[LDA+SOC] tetragonal CsFr2H3 (I4/mmm, tetragonal): volume = 29.2 Å³/atom
[DFT-PBEsol] tetragonal Mo5Ta2Ti (I4/mmm, tetragonal) (remark: without LO-TO splitting): top optical phonon = 282 cm-1